Within the Bethe-Salpeter equation (on r2SCAN's bands), orthorhombic CsRbTe in Pnma (gap: HSE06) is found to have a BSE binding energy of the lowest singlet exciton of 0.334 eV and a splitting between the lowest singlet and the lowest bright exciton of 88 meV.

Within r2SCAN, tetragonal MoAu₂Al₇ in I4/mmm is found to have a total magnetic moment per atom of 0.00 μB/atom.

cubic K₂PdBr₆ (potassium hexabromopalladate(IV)) in Fm-3m was studied in HSE06, where its calculated smallest valence-to-conduction band separation at the same k-point equals 1.19 eV.

triclinic LuBiO₄ in P-1 was studied in r2SCAN, where its rigidity modulus equals 52.6 GPa and its E equals 136 GPa.

Within r2SCAN, Os4Be2Si3 in Amm2 is found to have a formation energy per atom of -0.36 eV/atom.

monoclinic Ca₂BeF₆ in C2 was studied in HSE06, where its calculated band gap equals 9.62 eV.

orthorhombic Na₅Fe₄O₉ in Imm2 was studied in r2SCAN+U, where its density equals 3.21 g/cc and its energy relative to competing phases equals 111 meV/atom.

Within r2SCAN, delta-zirconium dihydride in Fm-3m is found to have a density of 5.61 g/cc, an energy relative to competing phases of 10 meV/atom, a cohesive energy E_c of 4.08 eV/atom and an electronic density of states at the Fermi level N(E_F) of 0.52 per eV per atom. Measurements on ZrH2 (I4/mmm) find a cohesive energy of 4.19 eV per atom. Measurements on ZrH2 (phase not stated) find a density of 5.6 g/cm³ (tetragonal).